Relaxed structures from a DFT study of interstitial O near the interface of orthorhombic Hf0.5Zr0.5O2(100) on amorphous Al2O3

They can include metastable forms and reference structures, such as a clean host or a free molecule. Learned potentials proposed many of the starting structures, and made any amorphous part.

A periodic cell (Al54Hf25O182Zr25, charge -1, net moment 1 μB), relaxed in HSE06:
286
Lattice="11.3069 0 0 0.0483 11.343 0 0 0 24.4208" pbc="T T T"
O 7.112 3.958 0.043
O 6.199 1.6 0.088
O 3.616 8.171 0.118
O 7.55 8.662 0.105
O 4.476 10.784 0.101
O 1.374 3.385 0.174
O 4.704 4.494 0.229
O 8.626 6.097 0.169
O 10.08 10.063 0.399
O 9.002 2.187 0.523
O 11.134 6.45 0.52
O 1.803 10.983 0.523
Zr 6.412 11.114 0.94
Zr 1.91 1.631 1.134
Zr 4.146 6.384 1.06
Zr 8.868 4.242 1.151
Zr 11.105 8.302 1.232
Hf 1.076 5.06 1.426
Hf 5.538 3.044 1.464
Hf 7.558 7.205 1.505
Hf 3.247 9.73 1.46
Hf 9.873 0.609 1.556
O 3.776 1.833 1.797
O 8.152 10.958 1.959
O 10.645 4.059 2.087
O 1.537 8.611 2.078
O 5.93 6.178 2.233
O 9.451 7.92 2.421
O 0.417 1.141 2.491
O 2.798 5.644 2.526
O 5.089 10.217 2.46
O 7.305 3.415 2.557
O 6.052 1.223 2.7
O 3.856 8.003 2.731
O 1.623 3.404 2.789
O 8.367 5.668 2.797
O 10.549 10.292 2.885
O 0.384 6.421 3.093
O 7.1 8.55 3.089
O 2.649 10.954 3.11
O 9.4 1.776 3.214
O 4.881 3.954 3.21
Zr 4.347 0.638 3.723
Zr 8.789 9.652 3.708
Zr 11.147 2.89 3.782
Zr 2.114 7.434 3.79
Zr 6.591 5.131 3.864
Hf 7.563 1.844 4.075
Hf 3.075 4.088 4.115
Hf 9.889 6.367 4.076
Hf 5.331 8.655 4.082
Hf 0.805 10.896 4.106
O 3.195 2.028 4.624
O 7.741 11.123 4.625
O 10.026 4.342 4.668
O 5.457 6.622 4.696
O 0.965 8.865 4.659
O 0.157 1.285 5.121
O 2.419 5.831 5.121
O 9.226 8.103 5.084
O 4.697 10.395 5.104
O 6.945 3.536 5.175
O 5.817 1.298 5.368
O 1.325 3.55 5.41
O 8.109 5.827 5.373
O 3.566 8.127 5.376
O 10.396 10.368 5.457
O 8.853 2.034 5.821
O 4.359 4.309 5.828
O 11.14 6.58 5.807
O 6.645 8.868 5.775
O 2.106 11.102 5.819
Zr 1.95 1.79 6.408
Zr 8.757 4.085 6.414
Zr 4.236 6.368 6.406
Zr 11.009 8.633 6.419
Zr 6.518 10.903 6.389
Hf 9.977 0.614 6.735
Hf 5.498 2.878 6.741
Hf 0.97 5.149 6.728
Hf 7.775 7.425 6.704
Hf 3.26 9.704 6.736
O 6.089 6.267 7.236
O 3.78 1.738 7.294
O 10.588 4.001 7.303
O 1.533 8.611 7.312
O 8.314 10.833 7.314
O 0.457 1.117 7.721
O 7.265 3.422 7.743
O 2.739 5.679 7.699
O 9.529 7.952 7.759
O 5.049 10.217 7.765
O 6.143 1.164 8.028
O 8.459 5.679 7.981
O 3.905 7.966 7.989
O 1.613 3.399 8.055
O 10.634 10.206 8.058
O 0.395 6.308 8.449
O 7.168 8.53 8.406
O 9.412 1.79 8.47
O 4.908 3.992 8.476
O 2.689 10.827 8.479
Zr 4.39 0.591 9.041
Zr 6.644 5.163 9.002
Zr 2.138 7.39 9.014
Zr 11.116 2.866 9.053
Zr 8.823 9.705 9.113
Hf 0.834 10.803 9.304
Hf 7.617 1.858 9.415
Hf 3.112 3.998 9.373
Hf 9.905 6.385 9.362
Hf 5.399 8.587 9.387
O 5.394 6.545 9.797
O 3.2 1.968 9.947
O 0.958 8.813 9.948
O 10.074 4.367 9.986
O 7.728 11.196 9.959
O 2.468 5.737 10.226
O 0.211 1.186 10.278
O 7.055 3.606 10.32
O 9.347 8.108 10.417
O 4.762 10.34 10.436
O 8.081 5.897 10.539
O 3.54 8.072 10.642
O 5.747 1.366 10.701
O 1.307 3.484 10.719
O 10.292 10.434 10.651
O 6.884 8.921 10.918
O 8.91 2.032 11.154
O 4.378 4.231 11.204
O 11.142 6.607 11.202
O 2.142 10.93 11.187
Zr 1.852 1.55 11.535
Zr 4.141 6.283 11.601
Zr 8.626 4.158 11.651
Zr 11.072 8.764 11.681
Zr 6.476 10.867 11.679
Hf 0.827 5.051 11.918
Hf 7.898 7.427 11.955
Hf 3.394 9.524 12.142
Hf 9.992 0.596 12.195
Hf 5.298 2.722 12.237
O 5.943 6.855 12.294
O 10.442 4.138 12.646
O 2.435 5.864 12.72
O 8.374 10.741 12.725
O 3.366 2.001 12.771
O 0.346 1.659 12.914
O 7.092 3.351 12.944
O 1.485 8.481 12.876
O 5.265 9.684 12.944
O 8.334 5.717 13.086
O 11.181 10.393 13.061
O 5.927 0.899 13.207
O 9.674 8.137 13.166
O 3.848 7.664 13.333
O 1.347 3.87 13.85
Al 5.595 7.866 13.836
O 7.362 8.221 13.843
O 9.395 1.993 13.931
Al 10.937 2.995 13.931
O 2.867 10.393 13.937
O 4.457 3.763 14.132
Al 2.22 7.091 14.051
Al 8.424 9.618 14.116
Al 2.881 2.952 14.181
Al 1.15 9.835 14.255
Al 7.873 2.732 14.38
O 0.444 6.322 14.428
Al 10.304 7.315 14.649
Al 7.705 5.821 14.732
O 5.939 6.1 14.765
Al 6.104 0.379 14.872
Al 4.54 5.133 15.21
O 2.234 8.372 15.343
O 11.26 8.686 15.312
Al 3.859 9.769 15.31
O 7.354 10.524 15.275
O 8.076 4.185 15.393
Al 1.028 4.906 15.407
O 2.811 5.69 15.355
O 6.888 1.825 15.49
O 5.176 8.528 15.479
O 9.558 9.795 15.474
O 2.285 2.295 15.605
O 10.809 3.895 15.572
O 9.009 6.674 15.684
O 0.88 11.029 15.69
O 4.773 11.321 15.815
Al 1.69 1.018 16.539
Al 9.36 4.019 16.622
Al 11.026 10.037 16.593
Al 8.305 10.318 16.823
O 3.139 9.962 16.915
O 4.515 4.875 16.969
Al 6.159 8.206 16.951
Al 2.203 8.565 17.12
Al 7.335 1.972 17.177
O 9.089 2.345 17.204
O 1.197 5.22 17.234
O 7.894 8.648 17.309
O 6.688 6.492 17.381
Al 2.97 5.595 17.506
O 9.872 10.943 17.603
Al 4.316 11.098 17.57
O 7.376 0.293 17.75
Al 8.576 6.915 17.658
O 0.502 1.461 17.787
O 2.847 0.851 17.878
O 6.502 3.225 17.921
Al 6.023 4.876 17.897
O 3.131 7.304 17.855
O 0.681 9.145 17.853
O 5.392 9.438 17.926
O 8.952 5.09 17.962
Al 10.139 1.262 18.158
O 10.331 7.112 18.303
Al 0.238 5.83 18.608
O 5.109 0.339 19.007
Al 1.668 1.104 19.209
O 3.108 5.295 19.335
Al 0.036 8.315 19.332
Al 6.929 0.076 19.461
O 1.219 6.977 19.515
Al 5.001 9.184 19.59
O 10.832 4.692 19.749
O 5.892 4.952 19.659
O 7.982 6.812 19.731
O 10.142 2.065 19.768
O 1.651 2.826 19.828
Al 3.07 7.2 19.793
Al 9.033 5.137 19.942
O 4.995 7.459 19.896
O 3.229 9.17 19.862
O 0.559 11.201 20.031
O 8.696 0.124 20.191
O 9.841 8.894 20.165
O 8.129 3.688 20.329
Al 3.037 3.854 20.293
O 6.78 1.628 20.366
O 4.449 2.839 20.35
Al 0.03 3.161 20.418
Al 6.278 3.383 20.446
Al 6.321 6.46 20.359
O 6.377 10.01 20.362
O 2.813 0.518 20.505
Al 4.493 1.084 20.463
Al 8.562 1.938 20.668
Al 10.245 10.595 20.671
Al 2.067 10.229 20.753
O 0.837 8.926 20.985
Al 8.907 7.693 21.149
O 9.333 5.988 21.559
O 3.05 7.147 21.828
O 5.018 0.305 21.995
O 2.494 4.281 21.975
O 7.747 8.716 22.04
O 0.167 2.743 22.132
O 6.438 6.262 22.094
Al 6.329 10.29 22.109
O 6.209 3.546 22.271
O 8.703 2.067 22.436
Al 0.264 8.114 22.419
O 2.79 10.084 22.428
O 10.308 10.541 22.43
O 0.468 6.354 22.457
O 5.306 8.892 22.584
Al 2.122 5.893 22.669
Al 3.604 8.543 22.807
Al 1.748 2.961 22.922
O 9.862 7.972 22.913
Al 3.638 0.136 23.104
Al 6.603 7.784 23.124
Al 10.057 5.995 23.296
O 2.704 1.586 23.387
Al 7.238 2.513 23.366
Al 10.157 2.462 23.446
Al 6.055 4.994 23.413
Al 8.851 9.573 23.415
O 7.421 10.854 23.415
O 10.033 4.222 23.788
O 0.81 8.925 23.849
Al 0.241 10.665 23.832
O 11.13 1.082 24.239
O 5.92 6.688 24.342
O 2.422 5.825 24.394

A periodic cell (Al108Hf50O363Zr50), relaxed in HSE06:
571
Lattice="11.3553 11.343 0 -11.2586 11.343 0 0 0 24.4208" pbc="T T T"
O -7.694 8.181 0.108
O 3.604 8.185 0.119
O -3.782 8.68 0.099
O -6.828 10.782 0.086
O 4.473 10.789 0.101
O -5.051 12.946 0.116
O 6.249 12.943 0.107
O -4.152 15.326 0.084
O 7.156 15.313 0.063
O 1.388 3.409 0.168
O -2.682 6.111 0.167
O 7.493 8.723 0.15
O 1.428 14.745 0.185
O 4.745 15.842 0.232
O -2.631 17.469 0.218
O -6.566 15.85 0.254
O -1.24 10.078 0.384
O 10.068 10.116 0.392
O -0.176 6.468 0.518
O -9.497 11.007 0.522
O 1.798 10.997 0.519
O -2.309 13.536 0.484
O 9.014 13.534 0.484
O -0.127 17.829 0.546
Zr -4.902 11.113 0.948
Zr 6.413 11.107 0.953
Zr 4.188 17.732 1.05
Zr -2.44 4.256 1.149
Zr 4.137 6.399 1.071
Zr -9.35 12.999 1.135
Zr 1.958 12.99 1.141
Zr -0.21 8.325 1.224
Zr -2.399 15.603 1.178
Zr -0.166 19.7 1.232
Hf 1.072 5.074 1.421
Hf 1.121 16.419 1.431
Hf -3.757 7.217 1.499
Hf -8.064 9.737 1.455
Hf 3.24 9.741 1.464
Hf -5.725 14.391 1.48
Hf 5.585 14.39 1.466
Hf -3.721 18.572 1.53
Hf -1.398 11.967 1.551
Hf 9.916 11.98 1.556
O -7.484 13.177 1.807
O 3.824 13.179 1.809
O -3.157 10.964 1.959
O 8.158 10.977 1.974
O -0.66 4.05 2.077
O 1.531 8.613 2.074
O -0.614 15.402 2.09
O 1.582 19.957 2.075
O -5.38 6.189 2.235
O 5.916 6.198 2.268
O -1.858 7.93 2.415
O -1.806 19.279 2.43
O 0.418 1.152 2.494
O 2.794 5.652 2.529
O -6.225 10.223 2.457
O 5.083 10.219 2.466
O 0.458 12.494 2.489
O 2.848 16.993 2.523
O -3.956 14.763 2.58
O 7.356 14.761 2.566
O -7.453 8.009 2.729
O 3.849 8.011 2.74
O -5.21 12.568 2.716
O 6.099 12.567 2.711
O 1.625 3.411 2.789
O -2.941 5.676 2.793
O 1.672 14.752 2.791
O -2.902 17.025 2.818
O -0.756 10.299 2.865
O -0.693 21.635 2.864
O 0.381 6.413 3.1
O -4.208 8.556 3.095
O 7.105 8.564 3.122
O -8.657 10.949 3.118
O 2.645 10.96 3.113
O 0.437 17.747 3.119
O -1.867 13.128 3.205
O 9.448 13.13 3.216
O -6.38 15.3 3.227
O 4.932 15.302 3.217
Zr -2.511 9.657 3.705
Zr 8.808 9.662 3.716
Zr -6.914 11.979 3.728
Zr 4.397 11.98 3.726
Zr -0.156 2.896 3.783
Zr 2.109 7.431 3.791
Zr -0.11 14.239 3.783
Zr 2.162 18.775 3.788
Zr -4.714 5.131 3.858
Zr -4.67 16.476 3.88
Hf 3.072 4.088 4.121
Hf -1.422 6.369 4.075
Hf -5.978 8.65 4.083
Hf 5.329 8.651 4.095
Hf -10.498 10.899 4.101
Hf 0.802 10.899 4.097
Hf -3.7 13.189 4.083
Hf 7.608 13.188 4.078
Hf 3.124 15.431 4.114
Hf -1.37 17.714 4.084
O -3.57 11.12 4.63
O 7.743 11.123 4.637
O -8.066 13.37 4.633
O 3.244 13.371 4.627
O -1.284 4.344 4.67
O -5.846 6.62 4.705
O 5.461 6.624 4.726
O 0.957 8.864 4.652
O -1.24 15.686 4.674
O 1.009 20.208 4.656
O 0.16 1.285 5.126
O 2.42 5.83 5.13
O -2.083 8.103 5.083
O -6.607 10.39 5.113
O 4.701 10.392 5.116
O 0.206 12.626 5.119
O 2.473 17.173 5.125
O -2.033 19.448 5.096
O -4.316 14.879 5.195
O 6.995 14.881 5.185
O 1.324 3.548 5.414
O -3.201 5.829 5.378
O -7.74 8.123 5.38
O 3.563 8.122 5.386
O -0.92 10.367 5.436
O -5.443 12.639 5.381
O 5.868 12.64 5.373
O 1.372 14.891 5.405
O -3.153 17.173 5.394
O -0.871 21.713 5.438
O -0.168 6.577 5.809
O -4.67 8.861 5.794
O 6.636 8.863 5.808
O -9.201 11.095 5.83
O 2.106 11.091 5.822
O -2.404 13.377 5.822
O 8.903 13.377 5.827
O -6.902 15.647 5.846
O 4.407 15.644 5.838
O -0.12 17.922 5.816
Zr -2.552 4.083 6.413
Zr 4.235 6.365 6.417
Zr -0.291 8.63 6.401
Zr -4.79 10.897 6.389
Zr 6.523 10.899 6.39
Zr -9.3 13.128 6.409
Zr 2.013 13.127 6.4
Zr -2.503 15.427 6.419
Zr 4.285 17.705 6.405
Zr -0.243 19.975 6.405
Hf 0.967 5.144 6.728
Hf -3.539 7.42 6.709
Hf -8.042 9.695 6.741
Hf 3.265 9.697 6.741
Hf -1.274 11.956 6.718
Hf 10.034 11.959 6.725
Hf 5.554 14.216 6.742
Hf 1.019 16.486 6.721
Hf -3.489 18.765 6.722
Hf -5.758 14.217 6.751
O -0.721 3.991 7.308
O -5.221 6.264 7.257
O 6.084 6.27 7.271
O 1.539 8.599 7.306
O -2.988 10.826 7.312
O 8.326 10.824 7.315
O -7.472 13.067 7.308
O 3.847 13.059 7.291
O -0.667 15.331 7.3
O 1.589 19.936 7.304
O 0.464 1.113 7.73
O 2.738 5.664 7.713
O 0.513 12.45 7.713
O 2.79 17.006 7.706
O -1.776 7.949 7.756
O -6.251 10.204 7.79
O 5.062 10.201 7.788
O -3.987 14.753 7.763
O 7.324 14.754 7.765
O -1.722 19.295 7.768
O -2.852 5.672 7.985
O -7.403 7.954 7.999
O 3.905 7.954 8.009
O -0.657 10.197 8.025
O -5.111 12.493 8.041
O 6.209 12.491 8.032
O 1.673 14.726 8.035
O -2.803 17.016 7.995
O -0.6 21.546 8.034
O 1.616 3.39 8.06
O -4.129 8.519 8.446
O 0.442 17.638 8.449
O 0.393 6.296 8.45
O 7.186 8.521 8.46
O -8.606 10.811 8.497
O 2.707 10.816 8.486
O -1.841 13.11 8.472
O 9.467 13.108 8.483
O -6.345 15.328 8.494
O 4.968 15.328 8.48
Zr -4.668 5.151 9.011
Zr 2.138 7.373 9.013
Zr -6.861 11.919 9.048
Zr 4.465 11.909 9.036
Zr -0.132 14.194 9.036
Zr -4.616 16.495 9.02
Zr 2.178 18.726 9.006
Zr -0.187 2.856 9.051
Zr -2.45 9.7 9.073
Zr 8.867 9.707 9.083
Hf -1.412 6.379 9.349
Hf -10.468 10.807 9.304
Hf 0.843 10.793 9.28
Hf 3.163 15.344 9.345
Hf 3.111 3.998 9.371
Hf -5.913 8.573 9.4
Hf 5.403 8.565 9.411
Hf -3.635 13.185 9.416
Hf 7.669 13.182 9.425
Hf -1.36 17.732 9.358
O -5.915 6.533 9.826
O 5.401 6.529 9.846
O 0.96 8.796 9.923
O -8.042 13.308 9.947
O 3.288 13.31 9.914
O 1 20.146 9.929
O -1.225 4.357 9.993
O -3.569 11.162 9.976
O 7.738 11.156 9.98
O -1.168 15.703 9.976
O 2.467 5.728 10.247
O 2.504 17.065 10.228
O 0.219 1.189 10.299
O 0.279 12.514 10.269
O -4.21 14.925 10.344
O -1.993 8.103 10.409
O 7.072 14.921 10.357
O -1.951 19.458 10.427
O -3.229 5.873 10.543
O -6.547 10.329 10.504
O 4.766 10.323 10.499
O -0.975 10.408 10.616
O 10.334 10.426 10.634
O -3.171 17.219 10.554
O 1.325 3.475 10.727
O -7.766 8.061 10.658
O 3.551 8.051 10.673
O -5.503 12.683 10.718
O 5.815 12.671 10.705
O 1.38 14.799 10.677
O -4.518 8.887 11.003
O 6.779 8.872 11.024
O -2.344 13.356 11.148
O -0.168 6.598 11.176
O -9.179 10.922 11.193
O 2.143 10.911 11.171
O 8.957 13.361 11.162
O -6.881 15.573 11.231
O 4.415 15.579 11.223
O -0.13 17.95 11.175
Zr -9.371 12.895 11.534
Zr 1.973 12.885 11.487
Zr 4.123 6.272 11.646
Zr -0.228 8.731 11.647
Zr -2.602 15.497 11.643
Zr 4.166 17.623 11.626
Zr -2.665 4.154 11.653
Zr 6.53 10.844 11.707
Zr -4.779 10.852 11.697
Zr -0.191 20.087 11.659
Hf 0.895 16.388 11.845
Hf 0.82 5.049 11.899
Hf -3.424 7.409 11.957
Hf -3.368 18.747 11.982
Hf -7.904 9.538 12.121
Hf 3.408 9.537 12.118
Hf -1.235 11.914 12.136
Hf 10.067 11.946 12.18
Hf -5.919 14.072 12.216
Hf 5.415 14.076 12.192
O -5.395 6.828 12.343
O 5.928 6.791 12.374
O -0.764 15.432 12.602
O -0.841 4.119 12.656
O 2.375 5.922 12.739
O -2.853 10.655 12.691
O 8.459 10.668 12.705
O 3.519 13.273 12.725
O 2.403 17.33 12.686
O 1.525 8.521 12.787
O -7.829 13.318 12.765
O 1.558 19.884 12.795
O 0.399 1.637 12.93
O 0.48 12.899 12.871
O -4.144 14.736 12.951
O 7.174 14.727 12.96
O -2.979 5.703 13.093
O -1.626 8.065 13.115
O -0.185 10.321 13.1
O -2.896 17.039 13.114
O -1.568 19.415 13.149
O -0.14 21.691 13.121
O -6.095 9.825 13.184
O 5.2 9.828 13.188
O -5.103 12.264 13.207
O 6.202 12.263 13.2
O -7.474 7.727 13.426
O 3.847 7.693 13.44
O 1.513 15.198 13.739
O -3.914 8.247 13.825
O 7.386 8.277 13.819
O -1.788 13.273 13.848
Al -0.193 14.252 13.812
O -1.866 1.965 13.905
Al -0.33 2.977 13.947
O 1.378 3.869 13.916
Al -5.669 7.78 13.902
Al 5.656 7.751 13.922
O -8.437 10.436 13.905
O 2.867 10.431 13.899
Al 2.173 18.506 14.042
Al 2.13 7.158 14.053
Al -2.623 9.494 14.072
Al 8.691 9.5 14.085
Al 2.984 14.202 14.142
O 4.502 15.103 14.132
Al 1.201 9.906 14.195
Al -8.359 14.237 14.195
O -6.837 15.134 14.151
Al 1.25 21.246 14.201
Al -3.316 13.996 14.29
Al 7.976 14.056 14.357
O 0.325 6.367 14.465
O 0.351 17.664 14.494
Al -3.618 5.729 14.738
Al -1.125 7.34 14.727
O 5.989 6.027 14.839
O -5.372 6.067 14.792
Al -4.857 11.654 14.836
Al 6.452 11.669 14.831
Al -3.513 17.004 14.77
Al -1.079 18.672 14.77
Al -7.092 9.939 15.008
Al 4.218 9.945 15.003
Al 4.497 5.154 15.226
Al 4.532 16.487 15.193
O 1.597 8.42 15.29
O -3.52 10.537 15.254
O 7.793 10.558 15.259
Al 1.115 16.253 15.345
O 2.831 17.14 15.269
O 1.633 19.752 15.291
O -3.204 4.13 15.405
Al 0.975 4.963 15.406
O 2.776 5.809 15.366
O -1.261 9.035 15.38
O -2.975 15.391 15.357
O -1.221 20.383 15.417
O -6.028 8.522 15.492
O 5.269 8.509 15.496
O -4.244 13.145 15.468
O 7.054 13.147 15.493
O 2.36 13.445 15.504
O -0.208 14.971 15.452
O -0.493 3.869 15.587
O -10.533 10.962 15.645
O 0.763 10.972 15.631
O -8.912 13.428 15.551
O -2.382 6.589 15.727
O -6.243 11.317 15.802
O 5.07 11.318 15.8
O -2.383 17.971 15.764
Al -1.63 14.956 16.425
O -8.064 9.922 16.528
O 3.238 9.944 16.525
Al -9.6 12.231 16.509
Al 1.652 12.277 16.502
Al -0.295 9.947 16.578
Al -0.242 21.295 16.602
Al -1.933 3.994 16.65
O 4.451 4.903 16.982
Al -5.203 8.141 17.009
Al 6.088 8.174 17.022
Al 2.212 8.648 16.951
Al -3.106 10.284 16.955
Al 8.21 10.34 16.956
O 4.478 16.232 16.951
Al 2.257 19.97 16.956
O 1.164 5.241 17.227
Al -3.923 13.324 17.165
Al 7.377 13.344 17.185
O 1.276 16.543 17.183
O -2.226 2.334 17.271
O -3.466 8.612 17.319
O 7.819 8.684 17.348
O -2.16 13.519 17.27
O -4.671 6.454 17.432
O 9.817 10.911 17.445
Al 2.919 5.669 17.486
O -1.504 10.826 17.459
Al -6.969 10.995 17.493
Al 4.315 11.029 17.487
Al 2.973 16.995 17.532
O -4.628 17.853 17.497
O -1.228 16.175 17.594
O 0.473 1.39 17.749
Al -2.761 6.874 17.666
O -3.987 11.624 17.727
Al -2.738 18.34 17.681
O 3.078 7.389 17.785
O 0.716 9.163 17.807
O 7.348 11.658 17.764
O 2.81 12.02 17.833
O 0.459 12.705 17.77
O -4.754 14.612 17.834
O 3.162 18.721 17.766
O 0.77 20.51 17.82
O -5.961 9.428 17.94
O 5.311 9.439 17.941
O -8.479 11.961 17.859
O 6.486 14.575 17.878
Al -5.311 16.223 17.939
Al 5.973 16.203 17.914
O -2.322 5.078 17.985
Al -1.192 1.212 18.191
O -2.457 16.54 18.224
O -0.989 7.151 18.258
O -0.992 18.563 18.251
Al -1.188 12.423 18.353
Al 0.145 17.138 18.494
Al 0.206 5.855 18.599
O -6.208 11.682 18.995
O 5.085 11.666 19
Al -9.629 12.419 19.174
Al 1.662 12.471 19.164
O 3.085 5.35 19.311
Al 0.02 8.342 19.294
O 3.183 16.702 19.333
Al 0.076 19.648 19.308
Al -4.395 11.483 19.437
O 1.226 18.294 19.403
O 1.19 7.009 19.504
Al 6.914 11.457 19.472
Al -6.305 9.212 19.625
Al 4.964 9.232 19.623
O -3.333 6.801 19.724
O 1.689 14.232 19.746
O -5.408 16.283 19.704
O 5.907 16.278 19.68
O -1.131 2.09 19.77
O 1.664 2.835 19.756
O -0.467 4.723 19.769
Al 3.028 7.255 19.769
O -8.086 9.199 19.84
O 3.189 9.218 19.844
O -1.08 13.553 19.785
O -3.324 18.207 19.848
Al 3.068 18.586 19.759
O -6.314 7.482 19.878
O 4.949 7.492 19.889
O -2.406 11.575 19.912
O -0.448 16.201 19.944
Al -2.277 5.135 19.956
O -10.79 11.174 19.981
O 0.493 11.22 19.972
O -1.501 8.905 20.135
O 8.779 11.503 20.059
Al -2.245 16.551 20.18
O -1.425 20.245 20.196
O -3.195 3.694 20.317
Al 3.034 3.886 20.255
Al -5.006 6.456 20.349
O -4.42 12.998 20.345
Al 3.08 15.241 20.269
Al 0.063 3.187 20.406
Al 6.259 6.475 20.387
O 6.377 10.028 20.367
O -4.891 10.055 20.353
Al -6.851 12.426 20.444
Al 4.465 12.435 20.447
O 6.83 12.981 20.369
O -6.821 14.183 20.358
O 4.474 14.191 20.356
Al 0.108 14.625 20.442
O -3.166 15.097 20.427
O -8.518 11.88 20.508
O 2.778 11.912 20.495
Al -4.999 14.736 20.544
Al 6.309 14.726 20.493
Al 8.624 13.308 20.642
Al -2.652 13.373 20.648
Al -9.266 10.228 20.742
Al 2.033 10.267 20.742
Al -1.056 10.578 20.669
Al 10.23 10.606 20.669
O 0.785 8.979 20.969
O 0.89 20.245 20.962
Al -2.414 7.695 21.146
Al -2.39 19.096 21.218
O -1.992 5.992 21.567
O -2.021 17.403 21.73
O 3 7.196 21.817
O 3.063 18.52 21.805
O 2.493 4.305 21.944
O -3.578 8.715 22.032
O -6.276 11.653 21.96
O 5.022 11.651 21.968
O 2.527 15.657 21.953
O 0.196 2.763 22.12
O -4.894 6.26 22.087
O 7.704 8.758 22.092
Al -5.006 10.313 22.109
Al 6.302 10.31 22.121
O 0.248 14.124 22.142
O -4.921 17.615 22.126
O -5.046 14.858 22.342
O 6.276 14.87 22.302
Al 0.259 8.121 22.405
O -8.536 10.1 22.416
O 2.758 10.12 22.416
O -1.049 10.577 22.417
O 10.309 10.597 22.419
O -2.524 13.407 22.419
O 8.774 13.413 22.41
Al 0.289 19.497 22.424
O 0.455 6.364 22.45
O -6.023 8.899 22.544
O 0.482 17.739 22.48
O 5.266 8.913 22.576
Al 2.114 5.913 22.658
Al 2.141 17.269 22.656
Al -7.727 8.556 22.798
Al 3.561 8.573 22.813
Al 1.77 2.986 22.917
O -1.453 7.992 22.893
Al 1.82 14.338 22.934
O -1.412 19.398 22.964
Al -4.727 7.789 23.11
Al -7.636 11.488 23.106
Al 3.671 11.495 23.119
Al 6.552 7.808 23.153
Al -1.255 6.006 23.294
Al -1.135 2.478 23.422
Al -2.479 9.583 23.407
Al 8.821 9.616 23.447
O -3.901 10.87 23.395
O 7.409 10.9 23.407
O -8.544 12.951 23.387
O 2.762 12.957 23.401
Al -3.944 13.849 23.445
Al -1.081 13.832 23.435
Al 7.337 13.842 23.411
Al -5.221 16.332 23.444
Al 6.101 16.331 23.417
Al -1.201 17.38 23.381
O -1.274 4.231 23.785
O 0.797 8.948 23.827
Al 0.225 10.686 23.825
O -1.227 15.585 23.818
O 0.854 20.312 23.846
Al 0.287 22.05 23.825
O -0.168 1.121 24.247
O -0.14 12.445 24.241
O -5.39 6.694 24.339
O 2.42 5.843 24.384
O 5.929 6.706 24.388
O 2.459 17.181 24.382
